DFT results

V(As)× in As2Te5 (space group C2/m) (35-atom cell, As-rich) was studied in MACE-MPA-0 (machine-learned potential) (remark: doubtful: it includes the strain energy of another functional's geometry), where its formation energy equals 0.33 eV.

A neutral Ta vacancy (site 2 of 2) in MgTa4Rh5 (space group P4/mmm) (40-atom cell, from the pure elements) was studied in GGA-PBEsol, where its formation energy equals 2.11 eV.

Within optPBE-vdW, V(Co)× in InCoTiS3 (space group P2_1/m) (36-atom cell, from the pure elements) (remark: doubtful: it includes the strain energy of another functional's geometry) is found to have a formation energy of 0.53 eV.

Within r²SCAN, neutral vanadium on the germanium site in V6AlGe (space group Pm-3) (32-atom cell, from the pure elements) is found to have a formation energy of 1.30 eV.

A neutral Te vacancy (6-fold site) in GeBiTe3 (space group P-1) (30-atom cell, from the pure elements) was studied in HSE (remark: doubtful: it includes the strain energy of another functional's geometry), where its formation energy equals 0.23 eV.

W(Ni)× (site 3 of 3) in WNi7 (space group P-6m2) (24-atom cell, W-rich) was studied in r²SCAN, where its formation energy equals 0.72 eV.

Within r2SCAN+D3(BJ), a neutral Sn-on-Sb antisite in La4SnSb2 (space group I-42d) (28-atom cell, from the pure elements) is found to have a formation energy of 0.94 eV.

Ag(Zr)× in ZrPd5Ag2 (space group I4/mmm) (32-atom cell, from the pure elements) was studied in PET-OMAD-S (machine-learned potential), where its formation energy equals 3.51 eV.

Within HSE, a neutral In-on-Ga antisite (next to 3 As and 1 Sb) in In2Ga3As3Sb2 (space group Cm) (30-atom cell, from the pure elements) (remark: doubtful: it includes the strain energy of another functional's geometry) is found to have a formation energy of 0.11 eV.

Al(Mg)× (site 1 of 2) in Mg3AlB8 (space group P6/mmm) (48-atom cell, from the pure elements) was studied in SOGGA, where its formation energy equals -0.21 eV.

S(Se)× (next to 1 Pt and 2 Sn) in a sheet of SnPtS2Se2 (36-atom cell, from the pure elements) was studied in r2SCAN+D3(BJ)-ATM (remark: doubtful: it includes the strain energy of another functional's geometry), where its formation energy equals -0.28 eV.

Within PET-MAD-S 1.6 (machine-learned potential), Sc(Ga)× (4-fold site) in Sr2ScAu4Ga3 (space group P-4m2) (30-atom cell, from the pure elements) is found to have a formation energy of 0.59 eV.

Within r²SCAN, V(Ni)× (next to 4 Ga and 8 Ni) in Ni5Cu2Ga (space group I4/mmm) (32-atom cell, from the pure elements) is found to have a formation energy of 1.33 eV.

Within AM05, Al(Ir)× in MgIrRhAl (space group F-43m) (32-atom cell, from the pure elements) (remark: doubtful: it includes the strain energy of another functional's geometry) is found to have a formation energy of 0.69 eV.

Within BLYP, V(Hf)× in Sr2HfAlO6 (space group Fm-3m) (40-atom cell, from the pure elements) (remark: doubtful: it includes the strain energy of another functional's geometry) is found to have a formation energy of 16.37 eV.

H(i)× in TlMnAlF6 (space group P312) (27-atom cell, from the pure elements) was studied in LDA (remark: doubtful: it includes the strain energy of another functional's geometry), where its formation energy equals 1.26 eV.